r²SCAN with HSE06's shift gives amorphous Hf0.82Sc0.18O1.296N0.409 (remark: a learned potential made the glass) a computed Tauc gap of 3.72 eV and a refractive index at 633 nm of 2.287.

r²SCAN with HSE06's shift gives amorphous Ga25Ge25Se50 (remark: a learned potential made the glass; this method failed a lab check: Tauc gap, between like materials) a computed Tauc gap of 1.07 eV.

r²SCAN with HSE06's shift gives amorphous Ge47As14Sb8Te31 (remark: a learned potential made the glass; this method failed a lab check: Tauc gap, between like materials) a computed Tauc gap of 0.317 eV.

r²SCAN with HSE06's shift gives amorphous Ge45Ga17Se26Te12 (remark: a learned potential made the glass; this method failed a lab check: Tauc gap, between like materials) a computed Tauc gap of 0.647 eV.

r²SCAN with HSE06's shift gives amorphous Ge26Sb12Se43S19 (remark: a learned potential made the glass; this method failed a lab check: Tauc gap, between like materials) a computed Tauc gap of 1.63 eV.

r²SCAN with HSE06's shift predicts that amorphous (Al2O3)0.61(Sc2O3)0.39 (remark: a learned potential made the glass) has a computed Tauc gap of 5.72 eV and a refractive index at 633 nm of 1.844.

r²SCAN with HSE06's shift gives amorphous Ga29Ge38Se33 (remark: a learned potential made the glass; this method failed a lab check: Tauc gap, between like materials) a computed Tauc gap of 0.943 eV.

r²SCAN with HSE06's shift predicts that amorphous Si0.93Zr0.07O1.479N0.347 (remark: a learned potential made the glass) has a computed Tauc gap of 5.27 eV and a refractive index at 633 nm of 1.606.

r²SCAN with HSE06's shift gives amorphous (Ta2O5)0.496(Y2O3)0.185(SiO2)0.319 (remark: a learned potential made the glass) a computed Tauc gap of 4.97 eV and a refractive index at 633 nm of 1.919.

r²SCAN with HSE06's shift predicts that amorphous Y0.53Hf0.47O1.136N0.399 (remark: a learned potential made the glass) has a computed Tauc gap of 3.70 eV and a refractive index at 633 nm of 2.215.

r²SCAN with HSE06's shift gives amorphous (HfO2)0.94(ZrO2)0.06 (remark: a learned potential made the glass) a computed Tauc gap of 5.35 eV and a refractive index at 633 nm of 2.106.

r²SCAN with HSE06's shift predicts that amorphous (La2O3)0.46(ZrO2)0.54 (remark: a learned potential made the glass) has a computed Tauc gap of 5.18 eV and a refractive index at 633 nm of 2.099.

r²SCAN with HSE06's shift gives amorphous (Nb2O5)0.729(Ga2O3)0.14(SiO2)0.131 (remark: a learned potential made the glass) a computed Tauc gap of 4.19 eV and a refractive index at 633 nm of 2.087.

r²SCAN with HSE06's shift gives amorphous As20Se80 (at.%) (remark: a learned potential made the glass; this method failed a lab check: Tauc gap, between like materials) a computed Tauc gap of 1.52 eV.

r²SCAN with HSE06's shift gives amorphous Si0.92Al0.08O0.94N0.68 (remark: a learned potential made the glass) a computed Tauc gap of 5.46 eV and a refractive index at 633 nm of 1.746.

r²SCAN with HSE06's shift gives amorphous Sn66Ga19Mg8W7 oxide (remark: a learned potential made the glass) a computed Tauc gap of 2.94 eV and a refractive index at 633 nm of 2.036.

r²SCAN with HSE06's shift predicts that amorphous Si0.69Y0.19Al0.12O1.388N0.305 (remark: a learned potential made the glass) has a computed Tauc gap of 5.51 eV and a refractive index at 633 nm of 1.711.

r²SCAN with HSE06's shift gives amorphous (Ta2O5)0.449(HfO2)0.29(TiO2)0.261 (remark: a learned potential made the glass) a computed Tauc gap of 4.48 eV and a refractive index at 633 nm of 2.135.

r²SCAN with HSE06's shift predicts that amorphous (Ta2O5)0.496(HfO2)0.45(La2O3)0.054 (remark: a learned potential made the glass) has a computed Tauc gap of 4.82 eV and a refractive index at 633 nm of 2.099.

r²SCAN with HSE06's shift predicts that amorphous (B2O3)0.265(CaO)0.529(Al2O3)0.206 (remark: a learned potential made the glass) has a computed Tauc gap of 6.22 eV and a refractive index at 633 nm of 1.641.

r²SCAN with HSE06's shift predicts that amorphous Ge34S33Te33 (remark: a learned potential made the glass; this method failed a lab check: Tauc gap, between like materials) has a computed Tauc gap of 0.904 eV.

r²SCAN with HSE06's shift gives amorphous Al93Si7 oxynitride with 28% N (remark: a learned potential made the glass) a computed Tauc gap of 4.65 eV and a refractive index at 633 nm of 1.785.

r²SCAN with HSE06's shift gives amorphous Ge48Te13Se39 (remark: a learned potential made the glass; this method failed a lab check: Tauc gap, between like materials) a computed Tauc gap of 0.652 eV.

r²SCAN with HSE06's shift gives amorphous (La2O3)0.58(Nb2O5)0.42 (remark: a learned potential made the glass) a computed Tauc gap of 4.74 eV and a refractive index at 633 nm of 2.088.